Computed values

trigonal Nb$_2$W$_3$Mo$_4$ [P$\bar{3}$m1] (biaxially strained by -1% in the (0001) plane) was studied in PET-MAD-S 1.6 (machine-learned potential), where its volume equals 16.1 Å³ per atom.

Within r2SCAN, tetragonal CuIn$_5$ [P4/mmm] is found to have an energy of formation of 0.04 eV per atom.

Within HSE06, TiTaMo2Ge2 [P4mm] is found to have a volume of 15.9 Å³ per atom.

Within r2SCAN, cubic Mg$_3$AsCl$_3$ [Pm$\bar{3}$m] is found to have an energy of formation of -1.60 eV per atom.